Computed values

Calculations on MgO6Os2 (P4_2/mnm, #136) with a search for other structures (r²SCAN, from learned potentials' guesses) yield a ΔE from this crystal to the lowest-energy alternative found by structure search of 37 meV atom⁻¹.

Calculations on Be4LiN3 (R-3m, #166) with a search for other structures (r²SCAN, from learned potentials' guesses) yield a ΔE from this crystal to the lowest-energy alternative found by structure search of -20 meV atom⁻¹.

Calculations on NaIn4Bi3 (P-3m1) with a search for other structures (r²SCAN+rVV10, from learned potentials' guesses) yield a ΔE from this crystal to the lowest-energy alternative found by structure search of -22 meV atom⁻¹.

Calculations on CeCl6Mn (P4_2nm, #102) with a search for other structures (r²SCAN+U, from learned potentials' guesses) yield a ΔE from this crystal to the lowest-energy alternative found by structure search of -9 meV atom⁻¹.

Calculations on AsTa2Te2 (R-3m, #166) with a search for other structures (PBEsol, from learned potentials' guesses) yield a ΔE from this crystal to the lowest-energy alternative found by structure search of -105 meV atom⁻¹.

Calculations on AsGaNi2 (Pmn2_1, #31) with a search for other structures (r²SCAN, from learned potentials' guesses) yield a ΔE from this crystal to the lowest-energy alternative found by structure search of 1 meV atom⁻¹.

Calculations on MoCo (Cmme) with a search for other structures (r²SCAN, from learned potentials' guesses) yield a ΔE from this crystal to the lowest-energy alternative found by structure search of -72 meV atom⁻¹.